Computed values

formula  case  method  length of the new Ge-N bond in the product [Å]  length of the new Ge-H bond in the product [Å]
Ge(110) surface with each topmost Ge atom bonded to one H atom  etch step (*Ge)(*GeH)2GeH + NH3(g) → (*GeH)2GeH(NH2) + *GeH (NH3 breaking the Ge-Ge back bond), supercell cross-section 1.36 nm²  r2SCAN+rVV10  1.86  1.53